Simulation summary

1. NaMnScF6 in P42nm: r2SCAN+U ΔE$_{f}$ -3.57 eV per atom
2. RbNaPuF$_{6}$ in P-31c: r2SCAN+U ΔE$_{f}$ -3.49 eV per atom